ωB97M-V//ωB97X-D3(BJ) predicts that bond scission of CrS⁺ in vacuum leading to separated Cr⁺ and S (remark: not checked against measurements; spin-contaminated) has a dissociation energy at 0 K of 2.22 eV.
ωB97M-V//ωB97X-D3(BJ) predicts that the gas-phase dissociation ZrCl3(StBu)⁻ → ZrCl2(StBu) + Cl⁻ (remark: not checked against measurements) has a dissociation energy at 0 K of 3.03 eV.
ωB97M-V//ωB97X-D3(BJ) predicts that the gas-phase dissociation Rh(MeCp)(cod)⁻ → Rh(cod)⁻ + MeCp (cod: 1,5-cyclooctadiene) (remark: not checked against measurements; a ground state's spin is unsure; the ion is at best metastable) has a dissociation energy at 0 K of 3.58 eV.
ωB97M-V//ωB97X-D3(BJ) predicts that the gas-phase dissociation V(NEtMe)3⁻ → V(NEtMe)2⁻ + NEtMe (remark: not checked against measurements) has a dissociation energy at 0 K of 3.49 eV.
ωB97M-V//ωB97X-D3(BJ) gives gas-phase cleavage of Zn(OH)2⁺ into Zn(OH) and OH with charge retention on OH (remark: not checked against measurements) a dissociation energy at 0 K of 6.29 eV.
ωB97M-V//ωB97X-D3(BJ) predicts that the gas-phase dissociation WOCl⁻ → WCl⁻ + O (remark: not checked against measurements; a ground state's spin is unsure) has a dissociation energy at 0 K of 7.74 eV.
ωB97M-V//ωB97X-D3(BJ) predicts that the gas-phase dissociation Si(O)HMe⁺ → Si(O)H + CH3⁺ (remark: not checked against measurements; the ion is at best metastable) has a dissociation energy at 0 K of 3.49 eV.
ωB97M-V//ωB97X-D3(BJ) gives the gas-phase dissociation AlH(tBu)⁺ → AlH⁺ + tBu (remark: not checked against measurements) a dissociation energy at 0 K of 3.21 eV.
ωB97M-V//ωB97X-D3(BJ) gives the gas-phase dissociation HCOOMe⁻ (in loosely held pieces) → OCH3⁻ + HCO (parent molecule: methyl formate) (remark: not checked against measurements; the ion is at best metastable) a dissociation energy at 0 K of 2.53 eV.
ωB97M-V//ωB97X-D3(BJ) predicts that the unimolecular decomposition of the free PbBr2 cation to Br + PbBr⁺ (remark: not checked against measurements) has a dissociation energy at 0 K of 0.78 eV.
ωB97M-V//ωB97X-D3(BJ) gives the gas-phase dissociation ScCl3(CO)⁻ → ScCl2(CO)⁻ + Cl (remark: not checked against measurements; a ground state's spin is unsure) a dissociation energy at 0 K of 5.36 eV.
ωB97M-V//ωB97X-D3(BJ) gives the gas-phase fragmentation [TiCl3(OAc)]⁺ → [TiCl3]⁺ + OAc (remark: not checked against measurements) a dissociation energy at 0 K of 2.86 eV.
ωB97M-V//ωB97X-D3(BJ) predicts that the gas-phase dissociation Si(OMe)⁺ → Si⁺ + OCH3 (remark: not checked against measurements) has a dissociation energy at 0 K of 6.41 eV.
ωB97M-V//ωB97X-D3(BJ) predicts that removal of one neutral fluorine atom from gaseous WH2F⁻ to leave WH2⁻ (remark: not checked against measurements) has a dissociation energy at 0 K of 6.13 eV.
ωB97M-V//ωB97X-D3(BJ) gives the unimolecular decomposition of the free TaF2Cl3 cation to F + TaFCl3⁺ (remark: not checked against measurements) a dissociation energy at 0 K of 2.12 eV.
ωB97M-V//ωB97X-D3(BJ) gives the gas-phase dissociation GeCl(NMe2)⁻ → GeCl + NMe2⁻ (remark: not checked against measurements) a dissociation energy at 0 K of 3.35 eV.
ωB97M-V//ωB97X-D3(BJ) predicts that the gas-phase dissociation YBr⁺ → Y⁺ + Br (remark: not checked against measurements; includes a large, rough spin-orbit shift; a ground state's spin is unsure; spin-contaminated) has a dissociation energy at 0 K of 4.05 eV.
ωB97M-V//ωB97X-D3(BJ) gives gas-phase cleavage of WO(NH2)⁺ into WO and NH2 with charge retention on NH2 (remark: not checked against measurements; a ground state's spin is unsure) a dissociation energy at 0 K of 7.25 eV.
ωB97M-V//ωB97X-D3(BJ) predicts that SiHFBr⁺ → Br⁺ + SiHF in the gas phase (remark: not checked against measurements) has a dissociation energy at 0 K of 6.37 eV.
ωB97M-V//ωB97X-D3(BJ) gives the gas-phase dissociation W(CO)5(N2)⁻ (in loosely held pieces) → W(CO)5⁻ + N2 (remark: not checked against measurements) a dissociation energy at 0 K of 0.04 eV.
ωB97M-V//ωB97X-D3(BJ) gives the gas-phase dissociation PtBr⁺ → Pt⁺ + Br (remark: not checked against measurements; includes a large, rough spin-orbit shift) a dissociation energy at 0 K of 2.22 eV.
ωB97M-V//ωB97X-D3(BJ) gives the gas-phase dissociation TiCpCl⁺ → TiCl⁺ + Cp (remark: not checked against measurements; unsure, as CCSD(T) disagrees) a dissociation energy at 0 K of 4.70 eV.
ωB97M-V//ωB97X-D3(BJ) gives the gas-phase dissociation Mo(NMe2)4⁻ → Mo(NMe2)3 + NMe2⁻ (remark: not checked against measurements; the ion is at best metastable) a dissociation energy at 0 K of 2.41 eV.
ωB97M-V//ωB97X-D3(BJ) predicts that removal of one neutral oxygen atom from gaseous SO2Cl⁻ to leave SOCl⁻ (remark: not checked against measurements; a ground state's spin is unsure) has a dissociation energy at 0 K of 5.93 eV.